Compound & Space group & System & Functional & Result \\
\hline
Ga3Y & Pm-3m & - & r²SCAN-L & density of electronic states g(E) within roughly 0.4 eV on either side of the Fermi level 0.394 states/eV per atom \\
Zn2Sn3CdO6 & Cmm2 & - & MS1 & density of electronic states g(E) within roughly 0.4 eV on either side of the Fermi level 0.124 states/eV per atom \\
Cu10RuCo & Cm & atomic ordering with Cm symmetry & r2SCAN & density of electronic states g(E) within roughly 0.4 eV on either side of the Fermi level 0.529 states/eV per atom; spin polarization P close to the Fermi level -18.85 %; maximum local spin moment 1.916 μB \\
Pt4TiS3Se7 & P3m1 & - & r²SCAN+D3(BJ) & density of electronic states g(E) within roughly 0.4 eV on either side of the Fermi level 0.172 states/eV per atom \\